DFT results

Crystal	Space group	System	Method	Work function φ [eV]
orthorhombic Pt4Ba3Sb4	Immm	(1 0 0) slab	r²SCAN+rVV10	3.08
monoclinic CoLa2	C2/m	(2 0 -1) slab, nonmagnetic calculation	r²SCAN+rVV10	2.91
tetragonal Au5Sc4Ca	P4/mmm	(1 1 1) slab	DFT-r2SCAN	3.37
rhombohedral Co3Ta	R-3m	(02-21) slab	DFT-r2SCAN	4.71
tetragonal Pd3Mn2	I4/mmm	(0 0 1) slab	RPBE	4.46
cubic PtTi6Sb	Pm-3	(3 1 2) slab	DFT-r2SCAN	3.54
orthorhombic RhGdTe	Pnma	(1 0 1) slab	r²SCAN+rVV10	4.11
tetragonal Cu3Zr4	I4/mmm	(1 0 7) slab	DFT-r2SCAN	3.79
γ-zirconium monohydride	-	(1 1 2) slab	DFT-r2SCAN	2.91
tetragonal AlMnPt2	I4/mmm	(1 1 2) slab	DFT-r2SCAN	4.80
rhombohedral Au4La3	R-3	(41-50) slab	DFT-r2SCAN	2.91
tetragonal Zr3Si	P42/n	(1 0 0) slab	r²SCAN+rVV10	3.58
MoSb2	C2/m	(10-1) surface	DFT-r2SCAN	4.75
tetragonal AuLaSb2	P4/nmm	(1 1 2) slab	r²SCAN+rVV10	4.14
hexagonal Rh3BSb	P63/m	(10-11) slab	DFT-r2SCAN	4.60
orthorhombic Sn4In2NiSc2	Cmmm	(1 5 1) slab, nonmagnetic calculation	r²SCAN+rVV10	4.22
D019 PtCo3	-	(10-11) slab	DFT-r2SCAN	4.48
TaRu	P4/mmm	(211) surface	DFT-r2SCAN	4.13
hexagonal Ga3Ta2Zr3	P63/mcm	(10-11) slab	DFT-r2SCAN	3.61
orthorhombic IrNiZr	Imma	(1 0 3) slab, nonmagnetic calculation	DFT-r2SCAN	4.16
orthorhombic CuY4Te3	Cmmm	(2 0 1) slab	DFT-r2SCAN	3.17
tetragonal CuHfSi2	P4/nmm	(1 1 3) slab	DFT-r2SCAN	4.13
hexagonal TlGd2	P63/mmc	(21-30) slab	DFT-r2SCAN	3.36
cubic NiSc	Pm-3m	(2 1 1) slab, nonmagnetic calculation	DFT-PBEsol	3.33
monoclinic Pd4B	C2/c	(0 1 0) slab	RPBE	4.29
tetragonal ZnPd7Ca2P3	I-4m2	(1 1 6) slab	DFT-r2SCAN	4.27
tetragonal Pd2LaO4	I41/a	(2 1 1) slab	DFT-r2SCAN	4.58
orthorhombic Ga4Pt2Na	Pnma	(2 0 1) slab	DFT-r2SCAN	3.71
orthorhombic Ta2HfSc3N6	Cmcm	(0 1 0) slab	DFT-r2SCAN	3.22
monoclinic NiGeSb	P21/c	(1 0 -1) slab, nonmagnetic calculation	RPBE	4.37
rhombohedral Ta13Hf2Ba2O32	R-3	(0001) slab	DFT-r2SCAN	4.32
YNi4Ge2	P42/mnm	(210) surface, no spin	DFT-r2SCAN	3.93